compound & space group & case & functional & remark & isotropic component of the aluminum-27 hyperfine interaction [MHz] & b(²⁷Al) = (A$_{∥}$ − A$_{iso}$)/2 [MHz] \\
\hline
wurtzite AlN & P63mc & vanadium (V, which isn't a vacancy) on Al's site, charge 0, spin 1, about C3v symmetry, nucleus: Al with 4 N at 1.88 to 1.90 Å, 3.12 Å from the atom with the most spin, mean of 3 alike & DD-PBE0 on HSE06 geometries & the isotropic part lacks core polarization & 4.16 & 0.61 \\
α-Al2O3 & R-3c & interstitial Ag, charge +2, spin 1/2, about Ci symmetry, nucleus: Al with 6 O at 1.79 to 2.10 Å, 2.3 Å from the atom with the most spin, mean of 2 alike & HSE06 hybrid DFT & the isotropic part lacks core polarization & -11.6 & -0.33 \\